Calculations on the Nb-V-W compound NbVW2 (space group P4/mmm, No. 123) with r2SCAN (remark: without LO-TO splitting) yield a highest Γ-point phonon frequency of 320 cm^-1.

Calculations on the Ti-Mg compound Ti3Mg5 (space group Pmmm, No. 47) (lattice parameters set to Ti3In5 values) with MACE-MPA-0 (machine-learned potential) (remark: without LO-TO splitting) yield a highest Γ-point phonon frequency of 269 cm^-1.

Calculations on YCu3Ge (space group P4mm) with PBEsol (remark: without LO-TO splitting) yield a highest Γ-point phonon frequency of 273 cm^-1.

Calculations on Sb4Se3 (space group R-3m, No. 166) (at 3 gigapascals) with rVV10 (remark: without LO-TO splitting) yield a highest Γ-point phonon frequency of 187 cm^-1.